Simulation summary

| compound | space group | system | method | remark | result |
|---|---|---|---|---|---|
| InRhF6 | R-3 | Mn_Rh, 1/4 substitution | AM05 | doubtful | net spin moment of the cell 4 μB |
| LiO (dilithium peroxide) | P4_2/mnm | neutral V_Li, 32-atom host supercell | TASK | - | net spin moment of the cell 1 μB; largest spin moment on one atom 0.345 μB |
| Sc4AlN5 | I4/m | neutral V_N (next to 2 Al and 4 Sc), 30-atom host supercell | SCAN | doubtful | net spin moment of the cell 0.329 μB; largest spin moment on one atom 0.022 μB |
| Rb4KF5 | Immm | neutral F vacancy (site 2 of 3), 30-atom cell | GGA-PBEsol | - | net spin moment of the cell 1 μB; largest spin moment on one atom 0.020 μB |
| VP2O7 | P1 | neutral vanadium antisite on the phosphorus site, 40-atom host supercell | GGA-PBEsol | doubtful: it relaxed to a cell whose proportions differ from the given one's by over 8% | net spin moment of the cell 4 μB; largest spin moment on one atom 0.721 μB |
| TiMnTe4 | P-3m1 | Sn substituting for Ti, 1 in 4 | r2SCAN+rVV10 | doubtful | net spin moment of the cell 12.03 μB |
| LaCoN3 | C2/m | neutral F_i, 30-atom host supercell | GGA-PBEsol | - | net spin moment of the cell 1 μB; largest spin moment on one atom 0.170 μB |
| KTaO3 (potassium metatantalate) | C2/c | Ca_K, 1/8 substitution | r²SCAN | - | net spin moment of the cell 1 μB; largest spin moment on one atom 0.209 μB |
| Rb2NaTlF6 | Fm-3m | Sn_Tl, 1/4 substitution | GGA-PBEsol | doubtful | net spin moment of the cell 0.381 μB; largest spin moment on one atom 0.028 μB |
| Mg2Cd3S4Se | Imm2 | P_S (site 2 of 4), 1/20 substitution | r²SCAN | - | net spin moment of the cell 1 μB; largest spin moment on one atom 0.400 μB |
| H2VSeO5 | P-1 | S substituting for O (next to 1 Se and 2 V), 1 in 20 | rVV10 | - | net spin moment of the cell 4 μB; largest spin moment on one atom 0.726 μB |
| β-selenious anhydride | - | Fe_Se (site 2 of 2), 1/8 substitution | r2SCAN-L | - | net spin moment of the cell 4 μB; largest spin moment on one atom 2.949 μB |
| Cs2CaSe2 | C2/c | P_Se, 1/12 substitution | r2SCAN+D4 | - | net spin moment of the cell 1 μB; largest spin moment on one atom 0.599 μB |
| Ba2Bi2Se5 | P-3m1 | As_Se (next to 3 Bi), 1/20 substitution | v2-sregTM | - | net spin moment of the cell 0.987 μB; largest spin moment on one atom 0.271 μB |
| AgMnInTe3 | P1 | neutral Te_i, 36-atom host supercell | LDA | - | net spin moment of the cell 0.000 μB; largest spin moment on one atom 4.584 μB |
| PtS (platinous sulfide) | P4_2/mmc | Si_S, 1/16 substitution | r²SCAN | - | net spin moment of the cell 1.999 μB; largest spin moment on one atom 0.167 μB |
| VB2F8 | C2/m | neutral Li_i, 33-atom host supercell | rVV10 | - | net spin moment of the cell 10 μB; largest spin moment on one atom 2.653 μB |
| RbAuS2O8 | P-1 | neutral Au_i, 36-atom host supercell | r²SCAN | - | net spin moment of the cell 1 μB; largest spin moment on one atom 0.501 μB |
| rhombohedral diantimony tritelluride | - | Cr_Sb, 1/14 substitution | GGA-PBEsol | - | net spin moment of the cell 3 μB; largest spin moment on one atom 3.518 μB |
| BaLa2S4 | I-42d | Rb_Ba, 1/4 substitution | GGA-PBEsol | doubtful: the moment doesn't fit the electron count, so bands are partly filled on this k-mesh | net spin moment of the cell 0.535 μB; largest spin moment on one atom 0.041 μB |
| Al3B2P5 | R3m | neutral B interstitial, 30-atom cell | vdW-DF-C09 | doubtful | net spin moment of the cell 0.351 μB; largest spin moment on one atom 0.075 μB |
| CoI3 | C2/m | Te_I (site 1 of 2), 1/24 substitution | BEEF-vdW | - | net spin moment of the cell 1.001 μB; largest spin moment on one atom 0.295 μB |
| ZrAuIn | F-43m | Cd_In, 1/8 substitution | LDA | doubtful | net spin moment of the cell 0.000 μB; largest spin moment on one atom 0.000 μB |
| Li2FeBr4 | Cmmm | In_Fe, 1/4 substitution | r²SCAN | - | net spin moment of the cell 11 μB; largest spin moment on one atom 3.532 μB |